[rSCAN] C49-TiSi₂: near-Fermi-level density of states (DOS, window half-width ≈ 0.2 eV) = 0.240 states/eV per atom
[PBEsol] hexagonal ZrN (P6₃/mmc), +0.5% uniaxial strain along [0001] (remark: doubtful): average Fermi velocity = 4.752 10⁵ m/s